Task: estimate the PBE+D3(BJ) result for ZrGeTe (P4/nmm) (remark: without LO-TO splitting).
Answer: highest-frequency Γ mode without LO–TO splitting 245 cm^-1

Task: estimate the GFN1-xTB (tight binding) result for CaF2-type nickel disilicide (pressurized to 4.5 GPa) (remark: without LO-TO splitting).
Answer: highest-frequency Γ mode without LO–TO splitting 224 cm^-1

Q: What does SCAN give for Al2Ga2P3As (R3m) (remark: doubtful: it includes the strain energy of another functional's geometry)?
A: The formation energy per atom is -0.57 eV per atom.

Task: estimate the PBE+U result for OsCr2O6 (P4_2/mnm).
Answer: formation energy per atom -1.95 eV per atom

Task: estimate the GGA-PBE result for NiAs-type iron selenide (+1.5% (0001) biaxial strain).
Answer: magnetic moment per atom 1.21 μ_B/atom

Q: What does GGA-PBEsol give for Ni7Co2Fe3 (Amm2)?
A: The average volume per atom is 10.6 A^3/atom.

Q: What does GGA-PBE give for TaSbS8 (P422)?
A: The ρ_calc is 4.186 g cm⁻³, the mean distance to the closest neighbouring atom is 2.245 Å, the cell parameter a is 5.609 Å, the c-axis length is 7.052 Å and the avg. NN distance at the Sb site (8 neighbors) is 2.857 Å.

Task: estimate the SevenNet-l3i5 (machine-learned potential) result for Na2HOI (Pnma) (remark: without LO-TO splitting).
Answer: highest-frequency Γ mode without LO–TO splitting 3689 cm^-1